1. a-SiO2 (4.1 OH/nm²), etch step (*O)2SiF2 + FNO(g) → (*O)SiF3 + *ONO (FNO breaking the Si-O back bond; once the site has reacted with 1 HF), fourfold-coordinated Si, initially 1.57/1.58 Å from its F neighbors and 1.60/1.61 Å from its O neighbors, 1.61 Å bond dissociates, 1.45 nm² simulation cell: transition-state theory on rev-vdW-DF2//r2SCAN+rVV10 (remark: r2SCAN+rVV10 missed its lab check on barriers; a lower path may exist; one patch of a glass that a learned potential made; one site of one small amorphous model; the surface is metastable, as it has a lower form) log₁₀ of the barrier-crossing rate (s⁻¹ per free site) from the gas phase at 25 °C and 1 Torr 0.0, log₁₀ of the barrier-crossing rate (s⁻¹ per free site) from the gas phase at 250 °C and 1 Torr 0.6, log₁₀ of the barrier-crossing rate (s⁻¹ per free site) from the gas phase at 600 °C and 1 Torr 1.1, base-10 logarithm of the first-order rate constant in s⁻¹ for reaction of the adsorbed reactant at 25 °C 3.1, base-10 logarithm of the first-order rate constant in s⁻¹ for reaction of the adsorbed reactant at 250 °C 6.6, base-10 logarithm of the first-order rate constant in s⁻¹ for reaction of the adsorbed reactant at 600 °C 8.5
2. H-covered Si(001)-2×1, reaction Si3H8(g) + H* → Si2H5* + SiH4(g) (exchange with a surface group; the molecule's Si atom gives one of its own H atoms to the leaving group, and takes the surface's) at a surface Ge atom next to Si, surface cell area 2.36 nm²: transition-state theory on r2SCAN+rVV10 (remark: not checked against measurements) log10 r (r in s⁻¹ per free site), from the gas phase at 1 Torr and 400 °C -9.6, log10 r (r in s⁻¹ per free site), from the gas phase at 1 Torr and 600 °C -7.0, log10 r (r in s⁻¹ per free site), from the gas phase at 1 Torr and 800 °C -5.4, log10 r (r in s⁻¹ per free site), from the gas phase at 1 Torr and 1000 °C -4.2, log₁₀ of the first-order rate constant for reaction from the adsorbed state, in s⁻¹, at 400 °C -0.4, log₁₀ of the first-order rate constant for reaction from the adsorbed state, in s⁻¹, at 600 °C 2.7
3. (2×1)-reconstructed Si(100) carrying one Cl on every dimer atom, etch step (*Si)2(*SiCl)Si• + BCl3(g) → (*Si)2(*SiCl)SiCl + BCl2(g) (the dangling bond taking Cl from BCl3), surface unit cell of 1.18 nm²: transition-state theory on HSE06-D3(BJ)//r2SCAN+rVV10 with a ωB97M-V cluster correction (remark: r2SCAN+rVV10 missed its lab check on barriers; semilocal DFT tends to lower or remove radicals' barriers; the products lie above the transition state) log10 r (r in s⁻¹ per free site) from the gas phase at 1 Torr, 25 °C -14.2, log10 r (r in s⁻¹ per free site) from the gas phase at 1 Torr, 250 °C -7.0, log10 r (r in s⁻¹ per free site) from the gas phase at 1 Torr, 600 °C -3.0, log10 of the first-order rate constant in s⁻¹ for reaction of the adsorbed reactant at 25 °C -8.6, log10 of the first-order rate constant in s⁻¹ for reaction of the adsorbed reactant at 250 °C 0.6, log10 of the first-order rate constant in s⁻¹ for reaction of the adsorbed reactant at 600 °C 5.4
4. H-terminated 4H-SiC(0001) with bilayer steps, reaction H(g) + H* → H2(g) (abstraction by a radical) at a surface C atom at a step's edge, surface cell area 2.62 nm²: transition-state theory on r2SCAN+rVV10 (remark: this method missed its lab check on barriers) log10 r (r in s⁻¹ per free site), from the gas phase at 1 Torr and 1100 °C 5.2, log10 r (r in s⁻¹ per free site), from the gas phase at 1 Torr and 1350 °C 5.3, log10 r (r in s⁻¹ per free site), from the gas phase at 1 Torr and 1600 °C 5.3